Calculated properties

Rh₈Al (#139), (110) surface, film 5.7 angstroms in thickness | DFT-PBEsol | specific surface energy: 2.6 J/m^2
CaMgAgGa (#216), Cd_Ag, substituted fraction x = 1/8 | PET-OMat-S (machine-learned potential) | substitution energy: 0.0 eV